DFT results

[r2SCAN] Mn substituting for Ni at the coincidence interface of Si-terminated NiSi2(111) with O-terminated α-quartz SiO2(0001), interfacial solute density of one atom per 0.88 nm², 7:4 surface cells in coincidence at 19.1°, SiO2 side strained by 2.4% and 2.4% (remark: not checked against measurements; an idealized interface, with no sites tried inside the SiO2; the partner has distorted; the conductor would break within itself first; the bare oxygen-rich face may have a lower form): free-surface segregation energy from a substitutional site in bulk NiSi2 (negative if bound) (solute on the NiSi2 fracture surface) = -0.07 eV
[r2SCAN] Si-site S at the coincidence heterointerface of NiSi2(111) (Si termination) with TaN(0001) (WC prototype, Ta termination), interfacial solute density of one atom per 0.88 nm², 7:12 surface cells in coincidence at 10.9°, TaN side strained by -1% and -1% (remark: not checked against measurements; an idealized interface, with no sites tried inside the TaN; the host has moments that may be an artifact; the conductor would break within itself first): free-surface segregation energy from a substitutional site in bulk NiSi2 (negative if bound) (solute on the NiSi2 fracture surface) = -1.59 eV